Computed values

Formula & Space group & Case & Functional & Result \\
\hline
tetragonal Ni$_{4}$Fe$_{5}$ & I4/mmm, no. 139 & - & DFT (r2SCAN) & mean energy of a set of vacancies 1.68 eV \\
orthorhombic Sn$_{3}$Ag$_{2}$Sr$_{2}$ & Cmcm, no. 63 & neutral Sn vacancy & r²SCAN+rVV10 & change of the net moment by a vacancy 0.00 μB \\